{"formula": "Ge3C", "sg": "No. 186", "case": "(10-10) surface, t_film = 15.6 Å", "xc": "DFT (LDA)", "remark": "doubtful: it includes the strain energy of another functional's geometry", "surface energy [J/m2]": 0.45}
{"formula": "Al2AsN", "sg": "No. 8", "case": "(010) surface, t_film = 7.1 Å", "xc": "DFT (r2SCAN)", "surface energy [J/m2]": 0.53}
{"formula": "SrRu2As2", "sg": "No. 139", "case": "(100) surface, t_film = 4.2 Å", "xc": "DFT (r2SCAN)", "surface energy [J/m2]": 1.39}
{"formula": "Cs3RbBr2I2", "sg": "No. 166", "case": "(10-10) surface, t_film = 4.5 Å", "xc": "DFT (PBE)", "remark": "doubtful: it includes the strain energy of another functional's geometry", "surface energy [J/m2]": 0.17}
{"formula": "BaAg2SnSe4", "sg": "I222", "case": "(010) surface, 3.7 Å film", "xc": "AM05", "remark": "doubtful: it includes the strain energy of another functional's geometry", "surface energy [J/m2]": 0.24}
{"formula": "NbC", "sg": "No. 194", "case": "(10-10) surface, t_film = 12.8 Å", "experimental value": "NbC (Fm-3m): mean surface energy 2.35 J/m²", "xc": "DFT (PBE)", "surface energy [J/m2]": 1.99}
{"formula": "Ta2O5", "sg": "No. 65", "case": "(010) surface, t_film = 13.1 Å", "xc": "PET-OMAD-S (machine-learned potential)", "surface energy [J/m2]": 0.76}
{"formula": "Ga2Al3As5", "sg": "No. 160", "case": "(11-20) surface, t_film = 8.1 Å", "xc": "DFT (PBE)", "surface energy [J/m2]": 0.64}
{"formula": "WMo3N4", "sg": "No. 187", "case": "(11-20) surface, t_film = 4.3 Å", "xc": "DFT (PBE)", "remark": "doubtful: it includes the strain energy of another functional's geometry", "surface energy [J/m2]": 2.47}
{"formula": "TaAsP", "sg": "No. 12", "case": "(100) surface, t_film = 12.1 Å", "xc": "DFT (PBE)", "surface energy [J/m2]": 1.54}
{"formula": "NbGe2", "sg": "P6222", "case": "(0001) surface, 4.5 Å film", "xc": "CHGNet 0.3.0 (machine-learned potential)", "surface energy [J/m2]": 0.74}
{"formula": "CoWP", "sg": "No. 62", "case": "(010) surface, t_film = 5.6 Å", "xc": "PET-OMat-S (machine-learned potential)", "surface energy [J/m2]": 2.33}
{"formula": "CoNiSi2", "sg": "No. 26", "case": "(010) surface, t_film = 11.6 Å", "xc": "DFT (PBE)", "surface energy [J/m2]": 2.91}
{"formula": "CoPd", "sg": "P-6m2", "case": "(11-20) surface, 6.6 Å film", "xc": "MACE-MPA-0 (machine-learned potential)", "surface energy [J/m2]": 1.62}
{"formula": "AgCu2Sn", "sg": "No. 40", "case": "(100) surface, t_film = 6.7 Å", "xc": "DFT (PBE)", "surface energy [J/m2]": 0.76}
{"formula": "InSe", "sg": "No. 58", "case": "(010) surface, t_film = 11.1 Å", "xc": "DFT (PBEsol)", "surface energy [J/m2]": 0.58}